Q: What does PBEsol give for LuYO3 (Cm)?
A: The Debye temperature Θ_D from the average sound velocity is 396.4 K.

Task: estimate the PET-OMat-S (machine-learned potential) result for CoAgGe2 (Pmc21).
Answer: formation energy per atom 0.00 eV/atom

Q: What does PBE+D3(BJ) give for a 2D sheet of InTaS2Se2 (Pm) (layer number N = 1)?
A: The theoretical VBM–CBM gap is 0.29 eV.

Task: estimate the PET-OMAD-S (machine-learned potential) result for ZnAg3 (P63/mmc) (remark: doubtful: the cell and its end members may not have kept one structure).
Answer: ΔE_mix vs. P63/mmc Zn and P63/mmc Ag -49.86 meV atom⁻¹

Task: estimate the HSE06@PBE result for the ordered CdSe0.5Te0.5(11-20) surface (R3m) (film thickness 8.9 Å).
Answer: E_vac − E_CBM 3.85 eV

Q: What does PBE give for a Pb_Al center (site 2 of 2) in ScGaAl2S6 (R3) (1 in every 6 substituted)?
A: The theoretical largest energy gap near the Fermi level is 0.852 eV and the theoretical ε(lowest unoccupied) − ε(highest occupied) is 0.000 eV.

Task: estimate the PBE result for KCoNiIn9 (P-6m2).
Answer: DOS within ~0.4 eV of E_F 0.378 states/eV per atom and ΔE_mix vs. P6/mmm KCo2In9 and P6/mmm KNi2In9 1.992 meV atom⁻¹

Task: estimate the PBE result for a 2D sheet of yttrium oxychloride (YOCl).
Answer: ionization potential (IP) 7.46 eV

Task: estimate the r2SCAN result for Co3Ni3Sn4S4 (Cm).
Answer: DOS within ~0.4 eV of E_F 0.588 states/eV per atom

Task: estimate the PBE result for a V_Te[0] center (next to 3 Ge and 3 Sb) in a sheet of GST124 (GeSb2Te4) (calculated in a cell of 28 atoms).
Answer: distance between the outermost atomic planes 11.17 angstrom, average outward displacement of the defect's nearest neighbors -0.054 angstrom and greatest distance moved by any host atom 0.329 angstrom

Task: estimate the PW91 result for the orthorhombic NaO4Cl(001) surface (Cmcm) (film thickness 3.6 Å).
Answer: E_vac − E_CBM 1.46 eV

Task: estimate the PBEsol result for a Cd_Ga center (site 4 of 4) in a sheet of ordered GaSe0.75S0.25 (1 in every 16 substituted) (remark: doubtful).
Answer: ionization potential (IP) 5.65 eV